DFT results

r²SCAN + Boltzmann transport with a constant mean free path predicts that V₃Zn₂N (P4₁32, #213) (r2SCAN-relaxed structure) (remark: this method missed its lab check) has an apparent carrier density from the size of the mean Hall coefficient at 295 K of 0.299 ×10²² cm⁻³ and a Hall mobility at 295 K per nm of mean free path of 4.67 cm²/(V s).
PBEsol + Boltzmann transport with a constant mean free path predicts that Nb₃AsTe₃ (P6₃/m, #176) (r2SCAN-relaxed structure) (remark: the same calculation in r2SCAN missed its lab check; so anisotropic that a polycrystal's value can lie far from the mean) has an apparent carrier density from the size of the mean Hall coefficient at 295 K of 0.359 ×10²² cm⁻³ and a Hall mobility at 295 K per nm of mean free path of 3.62 cm²/(V s).
r²SCAN + Boltzmann transport with a constant mean free path gives HfNi₄As₂ (P4₂/mnm, #136) (r2SCAN-relaxed structure) (remark: this method missed its lab check) an apparent carrier density from the size of the mean Hall coefficient at 295 K of 12.1 ×10²² cm⁻³ and a Hall mobility at 295 K per nm of mean free path of 0.426 cm²/(V s).
r²SCAN + Boltzmann transport with a constant mean free path gives YNiAl₃ (Pnma, #62) (geometry optimized at the r²SCAN level, axis convention b < a < c) (remark: this method missed its lab check; so anisotropic that a polycrystal's value can lie far from the mean) an apparent carrier density from the size of the mean Hall coefficient at 295 K of 2.16 ×10²² cm⁻³ and a Hall mobility at 295 K per nm of mean free path of 1.51 cm²/(V s).
PBEsol + Boltzmann transport with a constant mean free path gives LuNiAl₄ (Cmcm, #63) (crystal structure from r2SCAN, cell edges a, c, b in order of increasing length) (remark: the same calculation in r2SCAN missed its lab check; so anisotropic that a polycrystal's value can lie far from the mean) an apparent carrier density from the size of the mean Hall coefficient at 295 K of 2.71 ×10²² cm⁻³ and a Hall mobility at 295 K per nm of mean free path of 1.40 cm²/(V s).
r²SCAN + Boltzmann transport with a constant mean free path gives LaMgRh (Pnma) (r2SCAN structure, axes b < a < c) (remark: this method missed its lab check; so anisotropic that a polycrystal's value can lie far from the mean) an apparent carrier density from the size of the mean Hall coefficient at 295 K of 2.16 ×10²² cm⁻³ and a Hall mobility at 295 K per nm of mean free path of 1.06 cm²/(V s).
LAK + Boltzmann transport with a constant mean free path predicts that MgOs₃B₄ (Cmcm, #63) (crystal structure from r2SCAN, cell edges a, c, b in order of increasing length) (remark: the same calculation in r2SCAN missed its lab check; so anisotropic that a polycrystal's value can lie far from the mean) has an apparent carrier density from the size of the mean Hall coefficient at 295 K of 20.2 ×10²² cm⁻³ and a Hall mobility at 295 K per nm of mean free path of 0.177 cm²/(V s).
HSE06 + Boltzmann transport with a constant mean free path gives L12 ScRh₃ (r2SCAN-relaxed structure) (remark: the same calculation in r2SCAN missed its lab check; the mean Hall coefficient's sign depends on the scattering that is assumed) an apparent carrier density from the size of the mean Hall coefficient at 295 K of 55.2 ×10²² cm⁻³ and a Hall mobility at 295 K per nm of mean free path of 0.144 cm²/(V s).
PBEsol + Boltzmann transport with a constant mean free path gives ScRu₃C (Pm3̄m, #221) (r2SCAN-relaxed structure) (remark: the same calculation in r2SCAN missed its lab check) an apparent carrier density from the size of the mean Hall coefficient at 295 K of 2.04 ×10²² cm⁻³ and a Hall mobility at 295 K per nm of mean free path of 2.48 cm²/(V s).
r²SCAN + spin-orbit coupling + Boltzmann transport with a constant mean free path gives YPb₃ (Pm3̄m, #221) (r2SCAN-relaxed structure) (remark: the same calculation in r2SCAN missed its lab check) an apparent carrier density from the size of the mean Hall coefficient at 295 K of 0.785 ×10²² cm⁻³ and a Hall mobility at 295 K per nm of mean free path of 6.00 cm²/(V s).
r²SCAN + spin-orbit coupling + Boltzmann transport with a constant mean free path predicts that β-LiSn (r2SCAN-relaxed structure) (remark: the same calculation in r2SCAN missed its lab check) has an apparent carrier density from the size of the mean Hall coefficient at 295 K of 1.46 ×10²² cm⁻³ and a Hall mobility at 295 K per nm of mean free path of 2.08 cm²/(V s).
HSE06 + Boltzmann transport with a constant mean free path gives Os₃Sn₇ (Im3̄m, #229) (r2SCAN-relaxed structure) (remark: the same calculation in r2SCAN missed its lab check) an apparent carrier density from the size of the mean Hall coefficient at 295 K of 0.701 ×10²² cm⁻³ and a Hall mobility at 295 K per nm of mean free path of 3.74 cm²/(V s).
LAK + Boltzmann transport with a constant mean free path gives HfRhSn (P-62c) (r2SCAN structure) (remark: the same calculation in r2SCAN missed its lab check; so anisotropic that a polycrystal's value can lie far from the mean) an apparent carrier density from the size of the mean Hall coefficient at 295 K of 0.471 ×10²² cm⁻³ and a Hall mobility at 295 K per nm of mean free path of 3.60 cm²/(V s).
LAK + Boltzmann transport with a constant mean free path predicts that Zr₃Au₂Al (Fd3̄m, #227) (r2SCAN-relaxed structure) (remark: the same calculation in r2SCAN missed its lab check) has an apparent carrier density from the size of the mean Hall coefficient at 295 K of 1.07 ×10²² cm⁻³ and a Hall mobility at 295 K per nm of mean free path of 1.92 cm²/(V s).
r²SCAN + spin-orbit coupling + Boltzmann transport with a constant mean free path predicts that Cu₂GeS₃ (Imm2, #44) (crystal structure from r2SCAN, cell edges a, c, b in order of increasing length) (remark: the same calculation in r2SCAN missed its lab check; its Fermi surface is small, so slight doping could change this greatly; it has a gap, or nearly one, in some functional, so may be no metal; so anisotropic that a polycrystal's value can lie far from the mean) has an apparent carrier density from the size of the mean Hall coefficient at 295 K of 0.00929 ×10²² cm⁻³ and a Hall mobility at 295 K per nm of mean free path of 10.2 cm²/(V s).
PBEsol + Boltzmann transport with a constant mean free path gives LuRuB₄ (Pbam, #55) (relaxed using the r2SCAN functional, c the shortest axis and b the longest) (remark: the same calculation in r2SCAN missed its lab check) an apparent carrier density from the size of the mean Hall coefficient at 295 K of 0.895 ×10²² cm⁻³ and a Hall mobility at 295 K per nm of mean free path of 2.60 cm²/(V s).
HSE06 + Boltzmann transport with a constant mean free path gives CaRu2P2 (I4/mmm) (r2SCAN structure) (remark: the same calculation in r2SCAN missed its lab check) an apparent carrier density from the size of the mean Hall coefficient at 295 K of 15.9 ×10²² cm⁻³ and a Hall mobility at 295 K per nm of mean free path of 0.208 cm²/(V s).
r²SCAN + spin-orbit coupling + Boltzmann transport with a constant mean free path gives Y3Zn11 (Immm) (r2SCAN structure, axes a < b < c) (remark: the same calculation in r2SCAN missed its lab check) an apparent carrier density from the size of the mean Hall coefficient at 295 K of 3.75 ×10²² cm⁻³ and a Hall mobility at 295 K per nm of mean free path of 1.04 cm²/(V s).
HSE06 + Boltzmann transport with a constant mean free path gives monoclinic TaS₃ (P2₁/m, #11) (geometry optimized at the r²SCAN level, axis convention b < a < c) (remark: the same calculation in r2SCAN missed its lab check; without dispersion, so weakly bound layers or chains may lie too far apart; so anisotropic that a polycrystal's value can lie far from the mean; numerically unsure, as it hardly conducts in one direction) an apparent carrier density from the size of the mean Hall coefficient at 295 K of 0.217 ×10²² cm⁻³.
r²SCAN + spin-orbit coupling + Boltzmann transport with a constant mean free path predicts that maldonite (Au₂Bi) (r2SCAN-relaxed structure) (remark: the same calculation in r2SCAN missed its lab check) has an apparent carrier density from the size of the mean Hall coefficient at 295 K of 2.01 ×10²² cm⁻³ and a Hall mobility at 295 K per nm of mean free path of 1.33 cm²/(V s).
LAK + Boltzmann transport with a constant mean free path predicts that CaNi₂Si₂ (I4/mmm, #139) (r2SCAN-relaxed structure) (remark: the same calculation in r2SCAN missed its lab check) has an apparent carrier density from the size of the mean Hall coefficient at 295 K of 13.4 ×10²² cm⁻³ and a Hall mobility at 295 K per nm of mean free path of 0.489 cm²/(V s).
PBEsol + Boltzmann transport with a constant mean free path gives K₃Au₅Pb (Imma, #74) (crystal structure from r2SCAN, cell edges a, c, b in order of increasing length) (remark: the same calculation in r2SCAN missed its lab check; so anisotropic that a polycrystal's value can lie far from the mean) an apparent carrier density from the size of the mean Hall coefficient at 295 K of 0.206 ×10²² cm⁻³ and a Hall mobility at 295 K per nm of mean free path of 6.83 cm²/(V s).
LAK + Boltzmann transport with a constant mean free path gives Li₂AuGa (F4̄3m, #216) (r2SCAN-relaxed structure) (remark: the same calculation in r2SCAN missed its lab check) an apparent carrier density from the size of the mean Hall coefficient at 295 K of 11.3 ×10²² cm⁻³ and a Hall mobility at 295 K per nm of mean free path of 0.619 cm²/(V s).
r²SCAN + spin-orbit coupling + Boltzmann transport with a constant mean free path predicts that La₂Ru₃Ge₅ (Ibam, #72) (relaxed using the r2SCAN functional, c the shortest axis and b the longest) (remark: the same calculation in r2SCAN missed its lab check; so anisotropic that a polycrystal's value can lie far from the mean) has an apparent carrier density from the size of the mean Hall coefficient at 295 K of 0.265 ×10²² cm⁻³ and a Hall mobility at 295 K per nm of mean free path of 2.90 cm²/(V s).
r²SCAN + spin-orbit coupling + Boltzmann transport with a constant mean free path predicts that YRhIn (P6̄2m, #189) (r2SCAN-relaxed structure) (remark: the same calculation in r2SCAN missed its lab check; so anisotropic that a polycrystal's value can lie far from the mean) has an apparent carrier density from the size of the mean Hall coefficient at 295 K of 4.08 ×10²² cm⁻³ and a Hall mobility at 295 K per nm of mean free path of 0.794 cm²/(V s).
r²SCAN + Boltzmann transport with a constant mean free path predicts that La2CuGe6 (Amm2) (r2SCAN structure, axes b < a < c) (remark: this method missed its lab check; so anisotropic that a polycrystal's value can lie far from the mean) has an apparent carrier density from the size of the mean Hall coefficient at 295 K of 0.610 ×10²² cm⁻³ and a Hall mobility at 295 K per nm of mean free path of 4.00 cm²/(V s).
r²SCAN + Boltzmann transport with a constant mean free path predicts that LuNiGe₃ (Cmmm, #65) (relaxed using the r2SCAN functional, c the shortest axis and b the longest) (remark: this method missed its lab check; the bands' parts of the mean Hall coefficient nearly cancel, so unequal scattering could change even its sign; so anisotropic that a polycrystal's value can lie far from the mean) has an apparent carrier density from the size of the mean Hall coefficient at 295 K of 12.5 ×10²² cm⁻³ and a Hall mobility at 295 K per nm of mean free path of 0.243 cm²/(V s).
HSE06 + Boltzmann transport with a constant mean free path predicts that NaCu4Sb2 (R-3m) (r2SCAN structure) (remark: the same calculation in r2SCAN missed its lab check; the mean Hall coefficient's sign depends on the scattering that is assumed; so anisotropic that a polycrystal's value can lie far from the mean; numerically unsure, as it hardly conducts in one direction) has an apparent carrier density from the size of the mean Hall coefficient at 295 K of 0.492 ×10²² cm⁻³.
HSE06 + Boltzmann transport with a constant mean free path gives β-Ta2H (C222) (r2SCAN structure, axes a < b < c) (remark: the same calculation in r2SCAN missed its lab check) an apparent carrier density from the size of the mean Hall coefficient at 295 K of 3.45 ×10²² cm⁻³ and a Hall mobility at 295 K per nm of mean free path of 1.92 cm²/(V s).
PBEsol + Boltzmann transport with a constant mean free path predicts that NaHg (Cmcm, #63) (relaxed using the r2SCAN functional, c the shortest axis and b the longest) (remark: the same calculation in r2SCAN missed its lab check; so anisotropic that a polycrystal's value can lie far from the mean) has an apparent carrier density from the size of the mean Hall coefficient at 295 K of 1.48 ×10²² cm⁻³ and a Hall mobility at 295 K per nm of mean free path of 2.39 cm²/(V s).
r²SCAN + Boltzmann transport with a constant mean free path predicts that ScPtP (Pnma, #62) (geometry optimized at the r²SCAN level, axis convention b < a < c) (remark: this method missed its lab check; its Fermi surface is small, so slight doping could change this greatly; the bands' parts of the mean Hall coefficient nearly cancel, so unequal scattering could change even its sign) has an apparent carrier density from the size of the mean Hall coefficient at 295 K of 0.373 ×10²² cm⁻³ and a Hall mobility at 295 K per nm of mean free path of 1.08 cm²/(V s).
LAK + Boltzmann transport with a constant mean free path predicts that B82-Zr₂Al (P6₃/mmc, #194) (r2SCAN-relaxed structure) (remark: the same calculation in r2SCAN missed its lab check) has an apparent carrier density from the size of the mean Hall coefficient at 295 K of 4.27 ×10²² cm⁻³ and a Hall mobility at 295 K per nm of mean free path of 1.13 cm²/(V s).